First-principles data

[PBE] brookite (titanium(IV) oxide): largest O–ligand distance in the first coordination shell = 2.095 angstrom
[r2SCAN] ScPb₂NbO₆ [Pmm2]: largest O–ligand distance in the first coordination shell = 2.282 angstrom
[PBE+D3(BJ)] AuO₂ (gold dioxide) [Cmcm], +0.8% uniaxial strain along [100]: largest O–ligand distance in the first coordination shell = 1.992 angstrom, avg. transverse strain ε_T = -0.470 %
[PBE] Li₄ZrS₃O [Cmc2₁], +1.6% uniaxial strain along [100]: largest O–ligand distance in the first coordination shell = 2.136 angstrom, avg. transverse strain ε_T = -0.400 %
[LDA] Ge4N4OS [Cm], +2% uniaxial strain along [010]: largest O–ligand distance in the first coordination shell = 1.765 angstrom, avg. transverse strain ε_T = -0.411 %
[PBE] SrHfO₃ (strontium hafnium oxide) [Imma], +1.5% biaxial strain in the (001) plane: largest O–ligand distance in the first coordination shell = 2.126 angstrom, ε_zz (z normal to the (001) plane) = -0.965 %
[PBEsol] VNbO4 [Cmmm], +1% biaxial strain in the (010) plane: largest O–ligand distance in the first coordination shell = 2.010 angstrom, ε_zz (z normal to the (010) plane) = -0.472 %
[r2SCAN] YScTa2O8 [P2], -0.75% biaxial strain in the (010) plane: largest O–ligand distance in the first coordination shell = 2.342 angstrom, ε_zz (z normal to the (010) plane) = 0.781 %
[PBEsol] HfVTi2O8 [Cmmm], +0.8% uniaxial strain along [100]: largest O–ligand distance in the first coordination shell = 2.065 angstrom, avg. transverse strain ε_T = -0.117 %
[PBE] In₂GaAlO₆ [Cm], -0.8% uniaxial strain along [010]: largest O–ligand distance in the first coordination shell = 2.199 angstrom, avg. transverse strain ε_T = 0.218 %
[PBEsol] WRu3O8 [C2/m], -3% biaxial strain in the (010) plane: largest O–ligand distance in the first coordination shell = 2.045 angstrom, ε_zz (z normal to the (010) plane) = 6.287 %
[PBE] Y₂ScNbO₇ [Cm], +1.2% biaxial strain in the (010) plane: largest O–ligand distance in the first coordination shell = 2.340 angstrom, ε_zz (z normal to the (010) plane) = -1.532 %